{"formula": "N penetration into Ru(10-11)", "case": "4.5 N/nm² adlayer (3/cell), weakest-bound atom, subsurface ≤ 2.15 Å deep → 2.15–4.3 Å deep, most stable site of each range, rest on the surface", "xc": "rev-vdW-DF2", "remark": "not checked against measurements; not the effective barrier, as the route passes a lower minimum that would trap the atom", "saddle-point energy relative to the initial site, ZPE not included [eV]": 1.91}